We ran r²SCAN+rVV10 on polar orthorhombic (Pca21) ZrO2 with Sc on 6.25% of the cation sites and compensating vacancies on 1.56% of the O sites ((111) film, equibiaxial strain +2%, one SQS realization, cell contents Zr30Sc2O63) and found that its effective coordination number around Sc is 6.0, its average length of bonds to Sc is 2.142 Å, its effective coordination number around Zr is 6.5, its average length of bonds to Zr is 2.150 Å, its effective coordination number around O is 3.3 and its average length of bonds to O is 2.150 Å.